## VAg3 (Pm-3m)
DFT-PBEsol results
N(E) within ~0.2 eV of EF: 0.701 states/eV per atom
avg. Fermi velocity vF: 3.585 10⁵ m/s
spin polarization ratio near the Fermi energy: 30.65 %
maximum spin magnetic moment on a single atom: 2.587 μ_B

## Pd-Sn compound PdSn₄ (Ccce, no. 68), +3% (001) biaxial strain
TPSS results
remark: doubtful
N(E) within ~0.2 eV of EF: 0.375 states/eV per atom

## Ti-Mo-Pt-Ag compound TiMoPt₄Ag₂ (P4̄m2, no. 115)
DFT-r2SCAN results
N(E) within ~0.2 eV of EF: 0.482 states/eV per atom
spin polarization ratio near the Fermi energy: 65.49 %
maximum spin magnetic moment on a single atom: 2.488 μ_B

## Z phase (NbCrN), biaxially strained by +1.6% in the (100) plane, cell otherwise fixed
DFT-r2SCAN results
N(E) within ~0.2 eV of EF: 0.375 states/eV per atom
E_strain: 11.35 meV per atom
average of the two in-plane principal stresses (tension taken as positive): 10.06 GPa

## Ge₃Si₄C₃ (R3m, no. 160), at the lattice parameters of Sn₃Si₄C₃
DFT-PBEsol results
remark: doubtful
N(E) within ~0.2 eV of EF: 0.149 states/eV per atom

## W-Zn-Al compound WZnAl₂ (I4/mmm, no. 139)
MS-PBEl results
N(E) within ~0.2 eV of EF: 0.078 states/eV per atom

## Nb-Co compound Nb₂Co (P3̄m1, no. 164)
PBEsol+SOC results
N(E) within ~0.2 eV of EF: 0.915 states/eV per atom
maximum spin magnetic moment on a single atom: 1.061 μ_B
largest orbital moment magnitude on any atom: 0.059 μ_B

## lanthanum iridium germanide (La₄Ir₃Ge) (Pmm2, no. 25)
DFT-PBEsol results
N(E) within ~0.2 eV of EF: 0.588 states/eV per atom

## MnAu2Sn (Fm-3m), -1.5% uniaxial strain along [111]
MS1 results
N(E) within ~0.2 eV of EF: 0.254 states/eV per atom
avg. Fermi velocity vF: 9.385 10⁵ m/s
spin polarization ratio near the Fermi energy: -32.33 %
maximum spin magnetic moment on a single atom: 4.156 μ_B

## Cu-Bi compound CuBi (Pmma, no. 51), +2% (001) biaxial strain
r2SCAN+rVV10 results
remark: doubtful
N(E) within ~0.2 eV of EF: 0.330 states/eV per atom

## yttrium bismuth antimonide (Y₄BiSb₃) (Cmmm, no. 65)
LAK results
N(E) within ~0.2 eV of EF: 0.116 states/eV per atom

## MgTi₃Ir₂NiIn₂ (Amm2, no. 38)
rVV10 results
N(E) within ~0.2 eV of EF: 0.535 states/eV per atom